Computed values

Q: What does r2SCAN on r2SCAN+rVV10 geometries give for the reaction Si-O + H2S → Si-SH + H-O of one molecule with one Si-O bond in Si₃₀C₁₀O₅₅H₃₀ model of organosilicate glass (SiCOH) with a methyl-to-silicon ratio of 1:3 (lowest identified by screening such bonds) (remark: the same calculation in r2SCAN+rVV10 missed its lab check on reaction energies; the glass is a bond-switching model)?
A: The ΔE_rxn (vs. free molecule + empty glass, negative = favourable) is 0.19 eV.

Task: estimate the rev-vdW-DF2 result for the band of the bend of CH bonded to two C (the 5th highest in wavenumber of 9 such; 2 modes per cell) at the reacting site after the step Si-H* + SiPh(OMe)3 → Si-SiPh(OMe)2* + MeOH on (2×1)-reconstructed Si(100) surface with each dimer atom capped by a single H (supercell cross-section 1.2 nm²) (remark: the product may have lower forms).
Answer: ω_harm (intensity-weighted mean) 968 cm^-1

Q: What does DFT-HSE06 give for the Re_{Cd} defect in zinc-blende CdTe (F4̄3m)?
A: The nearest-neighbor Re-Te distance (charge state +2) is 2.57 Å, the displacement of Re from the lattice site in charge state +2 is 0.04 Å, the nearest-neighbor Re-Te distance (charge state 0) is 2.75 Å and the displacement of Re from the lattice site in charge state 0 is 0.03 Å.

Task: estimate the PBE0-D3(BJ) on r2SCAN+rVV10 geometries result for the reaction Si-N + HCl → Si-Cl + H-N of one molecule with one Si-N bond in amorphous Si₄₆N₃₂C₂₆H₂₈ (SiCN:H, [H] = 21 at.%) (at one 1.71 Å bond picked for a low transition state and as typical, with the attacked Si bonded to 1 H and 3 N, and the leaving N to 1 H and 2 Si at angles of 92° and 131° to the bond) (remark: the glass is a bond-switching model; this glass's gap and easiest reactions may be those of defects).
Answer: theoretical zone-center band gap of the bare supercell before adding the molecule 3.19 eV and theoretical supercell band gap at Γ with the unreacted molecule nearby 3.22 eV

Q: What does ωB97M-V/SMD//B3LYP-D4 give for the second transition state of H₃PO₄-aided water attack on the SiGe model cluster Si(GeH₃)₃-OH in aqueous solution (Si–O cleavage pathway) (3 further explicit waters, etchant at 1 mol/L, associative path; at this point: Si-O breaks and 2 H transfers)?
A: The Wiberg bond index of the Si–O bond to the leaving group is 0.20, the intrinsic atomic orbital partial charge on the central silicon atom is 0.52 e and the q_IAO(leaving O) is -0.74 e.

Q: What does r2SCAN with HSE06 band edges give for the Bi_{Zr} defect in Pb₂ZrTiO₆ (R3m) (optimal growth conditions for doping, Bi at -1.58 eV and Zr at -9.04 eV on a chemical-potential scale where the pure elements are 0) (remark: not checked against measurements)?
A: The defect formation energy at the valence band maximum (q = +1) is -0.17 eV and the defect formation energy at the valence band maximum (q = -1) is 2.54 eV.

Task: estimate the DFT-r2SCAN result for the (N_{O}–Y_{Zr}) defect complex in ZrSiO₄ (I4₁/amd) (lowest-energy configuration for each charge state) (remark: the pair may not be bound; not checked against measurements).
Answer: relaxation volume in charge state -1 with the Fermi level at the valence band maximum 11.0 Å3 and ΔV_rel (q = -1, EF = EC) 6.6 Å3

Task: estimate the r2SCAN+rVV10 result for a C atom (in C3H7AlO; bonded to 3 H and C; one of 2 alike) of the adsorbed product of the step O-H* + O-AlMe(OiPr)* → (O)2Al(OiPr)* + CH4 (earlier: AlMe2(OiPr) monomer binds at O-H and loses Me as CH4) on hydroxylated α-Al2O3(0001), with 15.3 bridging OH per nm² (coverage 0.73 per nm²) (remark: the product may have lower forms).
Answer: smallest bond length d(C–H) 1.09 Å, largest bond length d(C–H) 1.10 Å and height z (z = 0 at the top heavy atom of the adsorbate-free surface) 3.5 Å

Task: estimate the DFT-HSE06 result for a Si vacancy near the interface of nitrided SiO2 on Si0.75Ge0.25(110) strained to Si (distance 2.7 Å into Si₀.₇₅Ge₀.₂₅ from interface 1, 2 Ge + 2 Si coordinated site, EF at VBM of Si₀.₇₅Ge₀.₂₅, elemental Si reference) (remark: one site in one model; a nearby site is lower; a lower state of another sort isn't counted; includes a wider rearrangement of the stack; its rebonding leaves an atom further out short of a bond; not converged with the cell's size; not checked against measurements).
Answer: E_f (q = +2) 3.14 eV and E_f (q = +1) 2.86 eV

Q: What does r2SCAN on HSE06 geometries give for vanadium replacing Si adjacent to the C self-interstitial in 4H-SiC (P6₃mc) (4H polytype, charge +1, spin 1, on the quasi-cubic site of Si, about C3v symmetry, nucleus: V with 5 C at 1.75 to 2.24 Å and 3 Si at 2.58 Å, part of the defect and with the most spin) (remark: the ground state is unsure)?
A: The site spin magnetisation (Voronoi-cell integration) is 0.849 electrons.

Task: estimate the DFT-PBEsol result for randomly placed Ag atoms on Ru sites in Ru (P63/mmc) (3.1 per 100 lattice sites).
Answer: atomic RMSD from ideal lattice sites 0.03 Å and largest principal strain against the perfect crystal at equal volume, in any cell, uncertain by up to 2 points 0.2 %

Q: What does LAK ΔSCF on r2SCAN geometries give for a Ti atom (bonded to 5 N at 2.02 to 2.21 Å and 1 H at 2.10 Å; bonded to the added H; in the electrode's outer plane) at H on O's site (2.0 Å into the monoclinic HfO2(010) from the electrode's outer plane) in a stack of TiN(001)/m-HfO₂(010)/TiN(001) (+3.7 O/nm²) (remark: atoms' shifts narrowly missed their lab check; one small model of the interface)?
A: The Ti 2p3/2 CEBE (zero at EF, scale calibrated to one measured line) is 455.16 eV and the ΔBE of Ti 2p (reference: mean line inside the electrode, defect absent) is 0.33 eV.

Q: What does rev-vdW-DF2 give for AlH₃I_ads + Cu_ads → AlH₂I_ads + CuH_ads on the η2-CuAl(001) surface (axes b < c < a) terminated by both Al and Cu (remark: this method missed its lab check; the saddle is only one stage's, and another may be higher; DFT didn't follow the whole path)?
A: The activation barrier with respect to the separately adsorbed reactants is 0.61 eV.

Q: What does LC-ωPBE-D3(BJ)/SMD//B3LYP-D4 give for aqueous HF₂⁻ attack on the In-O bond joining In(OH)₂(H₂O) and OSn(OH)₃ in a cluster model of an In/Ga/Zn/Sn oxide like IGZO or ITO (3 extra explicit H2O, [etchant] = 1 M, incoming ligand coordinates to the metal first) (remark: this method missed its lab check; the metal has fewer neighbors than in many solids, so may react far more easily than its film; the metal may hold too few waters; ωB97M-V's barriers on metals are below measured ones; forms with a further bridge, which can be much lower, were left out)?
A: The Gibbs free energy barrier at 25 °C (largest rise from the reactants or any preceding minimum) is 52.8 kJ mol⁻¹ and the common logarithm of the transition-state theory (TST) rate per bond per second in 1 molar etchant at 25 °C is 3.5.

Task: estimate the RPBE result for AuSn (P6₃/mmc) (NiAs-type phase, under pure shear stress on (101̄0) along [1̄21̄0]) (remark: the structure may change to another form before the highest stress; past the first instability in r2SCAN).
Answer: true (Cauchy) shear stress when sheared by 31.5% 2.22 GPa, true (Cauchy) shear stress when sheared by 32.6% 2.24 GPa, true (Cauchy) shear stress when sheared by 35% 2.17 GPa and true (Cauchy) shear stress when sheared by 38.5% 1.82 GPa

Q: What does DFT-r2SCAN give for an O atom (bonded to 3 In; to 4 In without the defect; 2.29 Å from the defect) at an O vacancy (charge +2; the missing O was bonded to 4 In; nearest metals In at 2.4 Å, In at 2.4 Å, In at 2.6 Å, In at 2.7 Å and In at 3.6 Å) in amorphous indium-zinc oxide (5:1 In:Zn) (remark: such values missed their lab check; a learned potential made the glass)?
A: The ¹⁷O C_Q is 5.89 MHz and the quadrupolar asymmetry parameter ηQ is 0.56.